Calculated properties

## Ni3In (space group P63/mmc, #194), point defect Mg_{Ni}, 1 in every 18 substituted
DFT (PBEsol) results
cell parameter a: 5.305 angstrom
cell parameter along the c axis: 4.200 angstrom
mean distance between the dopant and its 12 nearest neighbours: 2.657 angstrom
relative variation of the volume per atom: 1.971 %

## Ti5Ir6Zn(001) slab (space group Immm, #71), film 12.3 angstroms in thickness
DFT (r2SCAN) results
DOS near EF (about ±0.2 eV): 0.737 states/eV per atom

## Ba2HfTiS6 (space group P4mm, #99)
DFT (PBEsol) results
theoretical bandgap energy: 0.00 eV

## Mg4Zn4S7Se (space group P3m1), neutral S vacancy (site 3 of 7), 48-atom cell
hybrid DFT (HSE06) results
theoretical largest spacing between adjacent energy levels near the Fermi level: 2.914 eV
theoretical occupied-unoccupied gap: 2.914 eV

## CdZn2STe2 (space group C222, #21), neutral point defect Cd_{Zn}, supercell size: 24 atoms
hybrid DFT (HSE06) results
theoretical largest spacing between adjacent energy levels near the Fermi level: 0.678 eV
theoretical occupied-unoccupied gap: 0.678 eV

## Nb4AlB (space group P4/mcc), neutral N interstitial, 24-atom cell, from the pure elements
SevenNet-0 (machine-learned potential) results
formation enthalpy: -0.93 eV

## Zn7S6Se (space group Imm2, #44), neutral point defect Vac_{Zn} (site 2 of 4), relative to the pure elements, supercell of 28 atoms
r2SCAN+D3(BJ) results
formation enthalpy: 4.64 eV

## Sc4BiTeSe2 (space group I-4m2, #119)
DFT (r2SCAN) results
calculated density: 5.940 g/cm³
average nearest-neighbor distance: 2.736 angstrom
cell parameter a: 5.742 angstrom
cell parameter along the c axis: 11.44 angstrom
mean separation ⟨d⟩ between tellurium and its 6 closest neighbors: 2.931 angstrom
mean separation ⟨d⟩ between selenium and its 6 closest neighbors: 2.814 angstrom

## rutile-type nickel fluoride, point defect In_{Ni}, 1 in every 8 substituted
DFT (r2SCAN) results
remark: doubtful: the moment doesn't fit the electron count, so bands are partly filled on this k-mesh
net magnetic moment of the simulation cell (spin only): 1.342 Bohr magnetons
largest on-site spin moment: 1.714 Bohr magnetons

## In3SbSe2 (space group I4/mmm, #139), neutral point defect Se_{Sb}, supercell size: 30 atoms
DFT (r2SCAN) results
DOS near EF (about ±0.4 eV): 0.303 states/eV per atom

## SrCuGe(100) slab (space group I41md, #109), film 8.6 angstroms in thickness
hybrid DFT (HSE06) results
remark: doubtful: it includes the strain energy of another functional's geometry
surface energy: 0.94 J/m^2

## RuPt3Cu2Al2 (space group Fmmm)
DFT (r2SCAN) results
calculated density: 13.32 g/cm³
average nearest-neighbor distance: 2.592 angstrom
cell parameter a: 6.012 angstrom
b-axis lattice constant: 8.445 angstrom
cell parameter along the c axis: 8.515 angstrom
mean separation ⟨d⟩ between platinum and its 12 closest neighbors: 2.732 angstrom

## Zr2TiMo3N6 (space group P312, #149)
DFT (r2SCAN) results
cell parameter a: 5.079 angstrom
cell parameter along the c axis: 5.727 angstrom

## FeCo3Pt4 (space group I4/mmm, #139)
TM results
DOS near EF (about ±0.4 eV): 0.840 states/eV per atom
electron spin polarization in an energy window around EF: -50.83 %
largest on-site spin moment: 3.072 Bohr magnetons

## La3RhIn3Si2 (space group P31m), neutral Si vacancy, 27-atom cell, from the pure elements
PET-OMAD-S (machine-learned potential) results
formation enthalpy: 0.88 eV

## NpSe (space group Fm-3m), (110) surface, 12.1 Å film
DFT (LDA) results
remark: doubtful: it includes the strain energy of another functional's geometry
surface energy: 1.46 J/m^2